compound & symmetry & experimental value & method & calculated band gap Eg [eV] \\
\hline
RbK2Cd3Sb3 & P-6m2, No. 187 & - & HSEsol & 0.73 \\
HgPt2I6 & Pc, No. 7 & - & HSE06 & 2.09 \\
NaLuO2 & I4_1/amd, No. 141 & - & HSE06 & 5.62 \\
CsRbIn2I6 & Fm-3m, No. 225 & - & HSE06 & 0.00 \\
KIO4 & I4_1/a, No. 88 & - & r²SCAN & 3.22 \\
Cs2CoVCl6 & P-3m1, No. 164 & - & r²SCAN & 0.43 \\
Li6MgPb2 & P3m1, No. 156 & - & r²SCAN & 0.00 \\
BaSrTiO4 & Cmcm & - & HSE06 & 5.26 \\
FeCoNiGe & Pmn2_1, No. 31 & - & r²SCAN & 0.00 \\
KNaSO4 & P3m1, No. 156 & - & HSE06 & 7.12 \\
LiMgAlH6 & P-42_1m, No. 113 & - & r²SCAN & 4.13 \\
La3Ag3Bi4 & I-43d, No. 220 & - & GGA-PBE & 0.48 \\
Na2PdS2 & Cmc21 & - & HSE06 & 2.04 \\
Cs2LiNbS4 & Fddd, No. 70 & - & GGA-PBE & 2.42 \\
KCu2TaS4 & Ama2, No. 40 & - & r²SCAN+rVV10 & 2.17 \\
Sr2CrWO6 & I4/mmm & - & r²SCAN+U & 0.84 \\
SiO2 & P-4m2, No. 115 & SiO2 (amorphous, fused silica): band gap = 9.0 eV (298 K) & HSE06 & 7.33 \\
BaLu2HfO6 & P2_1, No. 4 & - & HSE06 & 5.96 \\
KAl(CO3)2 & R-3c, No. 167 & - & HSE06 & 6.80 \\
KAlO2 & P4_12_12, No. 92 & - & r²SCAN & 4.59 \\
BaSeF & C2/m & - & HSE06 & 2.72 \\
(S2Cl3)2(SO4) & C2, No. 5 & - & r²SCAN+D4 & 2.39 \\
RbPbF3 & Pnma, No. 62 & - & HSE06 & 5.39 \\
HfTaGaC & P6_3mc, No. 186 & - & GGA-PBE & 0.00 \\